Calculated properties

With DFT (r2SCAN), we obtain for ScZr2Co2 (space group No. 127) an ε1 at 633 nm of -1.1 and a dielectric loss factor ε″ at 633 nm wavelength of 23.

Calculations on NbRh4Al5 (space group No. 123) with DFT (r2SCAN) yield an ε1 at 633 nm of -2.4 and a dielectric loss factor ε″ at 633 nm wavelength of 18.

With DFT (r2SCAN), we obtain for Ca2Mg3Au2 (space group No. 12) an ε1 at 633 nm of -14 and a dielectric loss factor ε″ at 633 nm wavelength of 12.

Calculations on MoCrGaC (space group P63mc) with DFT (r2SCAN) yield an ε1 at 633 nm of 4.6 and a dielectric loss factor ε″ at 633 nm wavelength of 20.

With DFT (r2SCAN), we obtain for 9R elemental sodium an ε1 at 633 nm of -8.6 and a dielectric loss factor ε″ at 633 nm wavelength of 0.60.

Calculations on Y2Zn3Al (space group No. 8) with DFT (r2SCAN) yield an ε1 at 633 nm of -4.5 and a dielectric loss factor ε″ at 633 nm wavelength of 15.

With DFT (r2SCAN), we obtain for LaYZn2Ge2 (space group P63/mmc) an ε1 at 633 nm of 5.5 and a dielectric loss factor ε″ at 633 nm wavelength of 25.

With DFT (r2SCAN), we obtain for Ba3InTe2O9 (space group No. 164) an ε1 at 633 nm of 4.5 and a dielectric loss factor ε″ at 633 nm wavelength of 3.2.

Calculations on Y2IrAu3Ga4 (space group No. 115) with DFT (r2SCAN) yield an ε1 at 633 nm of -3.5 and a dielectric loss factor ε″ at 633 nm wavelength of 16.

With DFT (r2SCAN), we obtain for LaRu2GeC (space group No. 63) an ε1 at 633 nm of 2.0 and a dielectric loss factor ε″ at 633 nm wavelength of 18.

Calculations on W5RhIr4 (space group No. 123) with DFT (r2SCAN) yield an ε1 at 633 nm of 5.1 and a dielectric loss factor ε″ at 633 nm wavelength of 33.

With DFT (r2SCAN), we obtain for Pd3Bi2P (space group No. 63) an ε1 at 633 nm of -4.0 and a dielectric loss factor ε″ at 633 nm wavelength of 24.

With DFT (r2SCAN), we obtain for Sc2TiPt3 (space group No. 71) an ε1 at 633 nm of 4.4 and a dielectric loss factor ε″ at 633 nm wavelength of 19.

With r²SCAN+rVV10, we obtain for CaAgSn2Te4 (space group No. 10) an ε1 at 633 nm of 14 and a dielectric loss factor ε″ at 633 nm wavelength of 10.

Calculations on Ni8Ga (space group No. 139) with DFT (r2SCAN) yield an ε1 at 633 nm of -11 and a dielectric loss factor ε″ at 633 nm wavelength of 21.

Calculations on MgHfPt (space group No. 129) with DFT (r2SCAN) yield an ε1 at 633 nm of -6.7 and a dielectric loss factor ε″ at 633 nm wavelength of 25.

With DFT (r2SCAN), we obtain for La2Zn4Ga3Sn (space group No. 115) an ε1 at 633 nm of -1.0 and a dielectric loss factor ε″ at 633 nm wavelength of 28.

Calculations on Ba4TeI4 (space group No. 12) with r²SCAN+rVV10 yield an ε1 at 633 nm of 1.1 and a dielectric loss factor ε″ at 633 nm wavelength of 0.64.

With DFT (r2SCAN), we obtain for Pt3Zn2 (space group No. 123) an ε1 at 633 nm of -7.4 and a dielectric loss factor ε″ at 633 nm wavelength of 17.

Calculations on L21 Ni2TiGa with DFT (r2SCAN) yield an ε1 at 633 nm of 16 and a dielectric loss factor ε″ at 633 nm wavelength of 19.

Calculations on AgGaAl4 (space group No. 13) with DFT (r2SCAN) yield an ε1 at 633 nm of -48 and a dielectric loss factor ε″ at 633 nm wavelength of 32.

Calculations on Ba2Mg6In (space group No. 12) with DFT (r2SCAN) yield an ε1 at 633 nm of -10 and a dielectric loss factor ε″ at 633 nm wavelength of 16.

Calculations on Ca3Au2Zn9 (space group No. 71) with DFT (r2SCAN) yield an ε1 at 633 nm of -14 and a dielectric loss factor ε″ at 633 nm wavelength of 15.

With DFT (r2SCAN), we obtain for WNi2Ir (space group No. 59) an ε1 at 633 nm of 12 and a dielectric loss factor ε″ at 633 nm wavelength of 41.